Calculations on Ti₂SiN (space group P6₃/mmc) with HISS yield a mean density of states in a window of roughly ±0.4 eV centred on E_F of 0.309 states/eV per atom.
With vdW-DF2, we obtain for a neutral H interstitial in Mg4Pt2Ag (space group R-3m) (28-atom cell) a mean density of states in a window of roughly ±0.4 eV centred on E_F of 0.318 states/eV per atom.
With PBEsol, we obtain for Pd₆Au₅In (space group Immm) a mean density of states in a window of roughly ±0.4 eV centred on E_F of 0.570 states/eV per atom, a G_Hill of 43.05 GPa, a VRH-averaged elastic modulus E of 119.6 GPa, a polycrystalline Poisson's ratio ν (Hill average) of 0.389, a longitudinal wave speed c_L in a polycrystal of 3.965 km s⁻¹ and a polycrystalline shear wave velocity of 1.688 km s⁻¹.
Calculations on Hf₂Pt₉Zn (space group P4/mmm) with r2SCAN yield a mean density of states in a window of roughly ±0.4 eV centred on E_F of 0.497 states/eV per atom.
Calculations on LaCu₄Al₈ (space group C2/m) with PBEsol yield a mean density of states in a window of roughly ±0.4 eV centred on E_F of 0.298 states/eV per atom.
Calculations on a neutral native Ca interstitial (Caᵢ) in BaCaGa (space group P4/nmm) (24 atoms per supercell) with LDA yield a mean density of states in a window of roughly ±0.4 eV centred on E_F of 1.007 states/eV per atom.
Calculations on N on the O site (N(O)) (site 1 of 4) in Ba₄Ru₃O₁₀ (space group Cmce) (1-in-20 replacement) with r2SCAN+D3(BJ) yield a mean density of states in a window of roughly ±0.4 eV centred on E_F of 0.327 states/eV per atom, a degree of spin polarisation around E_F of -47.88 %, a total spin magnetic moment of the cell of 4.998 Bohr magnetons and a max. atomic spin moment m_s of 0.828 Bohr magnetons.
Calculations on Cr substituting for Pd in TaPd2 (space group Immm) (1 in 18) with optB88-vdW yield a mean density of states in a window of roughly ±0.4 eV centred on E_F of 0.638 states/eV per atom, a degree of spin polarisation around E_F of -3.72 %, a total spin magnetic moment of the cell of 3.565 Bohr magnetons and a max. atomic spin moment m_s of 2.958 Bohr magnetons.
With LAK, we obtain for CGeSi₃ (space group Imm2) a mean density of states in a window of roughly ±0.4 eV centred on E_F of 0.045 states/eV per atom.
With HISS, we obtain for neutral antisite La on the Ca sublattice (La(Ca)) in CaLa₂Te₃ (space group P3̄m1) (24 atoms per supercell) a mean density of states in a window of roughly ±0.4 eV centred on E_F of 0.429 states/eV per atom.
Calculations on a neutral vacant Ni site (Va(Ni)) (5-fold site) in Ca₂Ni₃AlSi₄ (space group P4̄m2) (30 atoms per supercell) with r2SCAN yield a mean density of states in a window of roughly ±0.4 eV centred on E_F of 0.384 states/eV per atom.
With r2SCAN, we obtain for W₂Mo₃N₅ (space group P6̄m2) a mean density of states in a window of roughly ±0.4 eV centred on E_F of 0.574 states/eV per atom.
With HISS, we obtain for Ba on the K site (Ba(K)) in KTiF₂Cl₂ (space group P4/mmm) (1-in-4 replacement) a mean density of states in a window of roughly ±0.4 eV centred on E_F of 0.150 states/eV per atom, a degree of spin polarisation around E_F of 100 %, a total spin magnetic moment of the cell of 5 Bohr magnetons and a max. atomic spin moment m_s of 0.962 Bohr magnetons.
With OFR2, we obtain for Bi on the Te site (Bi(Te)) in 1T-NbTe₂ (25% Bi-doped) a mean density of states in a window of roughly ±0.4 eV centred on E_F of 0.672 states/eV per atom.
Calculations on Ga on the Si site (Ga(Si)) (site 3 of 5) in Sn₆GeSi₅ (space group Pm) (1-in-10 replacement) with r2SCAN yield a mean density of states in a window of roughly ±0.4 eV centred on E_F of 0.157 states/eV per atom.
Calculations on Zr₃Ta₃NiGe₂ (space group P6̄2m) with PBEsol yield a mean density of states in a window of roughly ±0.4 eV centred on E_F of 0.619 states/eV per atom and an excess enthalpy over a mechanical mixture of P6̄2m Zr₆NiGe₂ and P6̄2m Ta₆NiGe₂ of 106.7 meV atom⁻¹.
With HISS, we obtain for a neutral vacant Ca site (Va(Ca)) (14-fold site) in Ca₃Pd₂Sn₃ (space group P1̄) (32 atoms per supercell) (remark: doubtful: the average over energy may be far from the value at the Fermi level itself, and can even change the other way) a mean density of states in a window of roughly ±0.4 eV centred on E_F of 0.355 states/eV per atom.
With r2SCAN+D4, we obtain for CuGa₅O₈ (space group F4̄3m) a mean density of states in a window of roughly ±0.4 eV centred on E_F of 0.472 states/eV per atom, a degree of spin polarisation around E_F of -11.47 % and a max. atomic spin moment m_s of 0.064 Bohr magnetons.
Calculations on Lu on the Ta site (Lu(Ta)) (6-fold site) in TaN (space group P6̄2m) (1-in-18 replacement) with r2SCAN yield a mean density of states in a window of roughly ±0.4 eV centred on E_F of 0.122 states/eV per atom.
Calculations on a neutral interstitial C atom (Cᵢ) in CaAu₂Zn₅ (space group Immm) (24 atoms per supercell) with HSE06 yield a mean density of states in a window of roughly ±0.4 eV centred on E_F of 0.287 states/eV per atom.
With PBEsol, we obtain for F on the O site (F(O)) in Y₂Sc₆O (space group Fm3̄m) (1-in-4 replacement) a mean density of states in a window of roughly ±0.4 eV centred on E_F of 1.384 states/eV per atom.
With r2SCAN, we obtain for Pd₆NiAg (space group P4/mmm) a mean density of states in a window of roughly ±0.4 eV centred on E_F of 1.038 states/eV per atom, a degree of spin polarisation around E_F of -42.12 % and a max. atomic spin moment m_s of 1.106 Bohr magnetons.
Calculations on P on the C site (P(C)) (next to 3 Hf and 3 Zr) in Hf₂Zr₃C₂N₃ (space group R3m) (1-in-8 replacement) with r2SCAN yield a mean density of states in a window of roughly ±0.4 eV centred on E_F of 0.241 states/eV per atom.
With PBEsol, we obtain for neutral antisite Ti on the Ru sublattice (Ti(Ru)) in Ti₃RuPd₄ (space group P4/mmm) (32 atoms per supercell) a mean density of states in a window of roughly ±0.4 eV centred on E_F of 0.712 states/eV per atom.
With MS1, we obtain for S on the As site (S(As)) in CuZnAs (space group Cmc2₁) (1-in-8 replacement) a mean density of states in a window of roughly ±0.4 eV centred on E_F of 0.179 states/eV per atom.
Calculations on Ge on the In site (Ge(In)) in fluorite-type PtIn₂ (1-in-16 replacement) with r2SCAN+SOC yield a mean density of states in a window of roughly ±0.4 eV centred on E_F of 0.407 states/eV per atom.
With PBEsol, we obtain for a neutral native Pt interstitial (Ptᵢ) in Sr₂Pt₃Sn (space group R3̄m) (24 atoms per supercell) a mean density of states in a window of roughly ±0.4 eV centred on E_F of 0.432 states/eV per atom.
Calculations on a neutral Cl vacancy (site 2 of 3) in Ru2Cl5I (space group Amm2) (32-atom cell) with BEEF-vdW yield a mean density of states in a window of roughly ±0.4 eV centred on E_F of 0.779 states/eV per atom.
With HSE06, we obtain for Pd substituting for Co in CoSi4 (space group I4/mmm) (1 in 5) a mean density of states in a window of roughly ±0.4 eV centred on E_F of 0.197 states/eV per atom.
With r2SCAN+SOC, we obtain for N on the C site (N(C)) (site 1 of 3) in Ti₄MoC₅ (space group R3̄m) (1-in-20 replacement) a mean density of states in a window of roughly ±0.4 eV centred on E_F of 0.269 states/eV per atom.
Calculations on a neutral vacant Ga site (Va(Ga)) (site 2 of 3) in Ir₆CoGa₅ (space group Immm) (24 atoms per supercell) with HSE06 yield a mean density of states in a window of roughly ±0.4 eV centred on E_F of 0.195 states/eV per atom, a degree of spin polarisation around E_F of 11.36 %, a total spin magnetic moment of the cell of 4.969 Bohr magnetons and a max. atomic spin moment m_s of 2.313 Bohr magnetons.
With PBEsol, we obtain for P on the Se site (P(Se)) in NiCo₂Se₄ (space group I4₁/amd) (1-in-16 replacement) a mean density of states in a window of roughly ±0.4 eV centred on E_F of 0.538 states/eV per atom.